Simulation summary

reaction chd* → cyclo[CH2CHCHCHCHCH]* + H* on Ru(0001) precovered with 9.8 O per nm², 1.02 nm² cell, chd: 1,3-cyclohexadiene; RPBE//rev-vdW-DF2 (remark: any barrier to entering the layer is left out); saddle-point energy with respect to the gaseous reactant 1.14 eV
the reaction Mo(CH2CHCH2)Cp(CO)2* → Mo(cyclo[CCHCHCHCH])(CH2CHCH2)(CO)2* + H* on Mo(110) precovered with 1.7 (Cp) per nm², 1.75 nm² cell; RPBE//rev-vdW-DF2; saddle-point energy with respect to the gaseous reactant 0.00 eV; coverage-induced shift of the transition-state energy from its clean-surface value, both relative to the gas phase 1.06 eV
reaction Rh(acac)(cod)* → Rh(acac)* + cod* on Rh(111) precovered with 2.5 CH3 per nm², 1.57 nm² cell, acac: acetylacetonate, cod: 1,5-cyclooctadiene; RPBE//rev-vdW-DF2 (remark: the search may have missed a lower arrangement of the layer; DFT didn't follow the whole path); saddle-point energy with respect to the gaseous reactant 2.23 eV